kesterite MgCu$_{2}$SnSe$_{4}$, Bi$_\text{Sn}$ center, substituted fraction x = 1/4; DFT (PBEsol); substitution energy: 0.88 eV
Z-phase NbCrN, W$_\text{Cr}$ center, substituted fraction x = 1/8; optB88-vdW (remark: doubtful: it includes the strain energy of another functional's geometry); substitution energy: 0.13 eV
PdAl$_{2}$ (Fm$\bar{3}$m, no. 225), Mo$_\text{Al}$ center, substituted fraction x = 1/32; r2SCAN+D3(BJ) (remark: doubtful); substitution energy: 2.85 eV
Cs$_{2}$GeAs$_{2}$ (Ibam, no. 72), S$_\text{As}$ center, substituted fraction x = 1/12; MACE-MPA-0 (machine-learned potential); substitution energy: -0.91 eV
LaCu$_{2}$Ga$_{3}$ (P6/mmm, no. 191), Pb$_\text{Ga}$ center, substituted fraction x = 1/18; vdW-DF-cx (remark: doubtful: it includes the strain energy of another functional's geometry); substitution energy: 1.30 eV
Cu2Al3 (P-3m1), Hf substituting for Cu, 1 in 12; HSE06 hybrid DFT (remark: doubtful); substitution energy: 1.60 eV
stannite-type Cu$_{2}$ZnSiTe$_{4}$, As$_\text{Te}$ center, substituted fraction x = 1/16; PET-MAD-S 1.6 (machine-learned potential); substitution energy: 0.43 eV
nickel monosilicide (Pmmn, no. 59), Al$_\text{Ni}$ center, substituted fraction x = 1/16; DFT (PBEsol); substitution energy: 2.43 eV
In$_{2}$Al$_{5}$P$_{3}$As$_{4}$ (R3m, no. 160), Te$_\text{P}$ center (next to 4 Al), substituted fraction x = 1/9; HSE06 hybrid DFT (remark: doubtful: it includes the strain energy of another functional's geometry); substitution energy: 1.47 eV
4H-zinc sulfide, Sc$_\text{Zn}$ center (site 2 of 2), substituted fraction x = 1/16; r2SCAN meta-GGA; substitution energy: -0.50 eV
Sn$_{2}$PtSe$_{6}$ (C2/m, no. 12), Cl$_\text{Se}$ center (next to 1 Pt and 2 Sn), substituted fraction x = 1/18; rev-vdW-DF2 (remark: doubtful: it includes the strain energy of another functional's geometry); substitution energy: -0.53 eV
CuHgSeBr (Pmma, no. 51), Al$_\text{Hg}$ center (site 2 of 2), substituted fraction x = 1/8; r2SCAN+D3(BJ); substitution energy: -0.40 eV